DFT results

[DFT (PBE)] MoW₂O₉ (P4/mmm), at 10 GPa: calculated band gap = 0.0 eV
[HSE06@PBE] InGaAl2N4 (I-4), at 7.5 GPa: calculated smallest direct gap = 3.564 eV
[DFT (r2SCAN)] SnSiO₄ (F-43m): mean electron effective mass = 0.51 electron masses
[rev-vdW-DF2] orthorhombic palladium disulfide, -0.5% biaxial strain in the (001) plane: energy relative to the unstrained cell = 0.257 meV/atom, mean in-plane stress, positive in tension = -0.701 GPa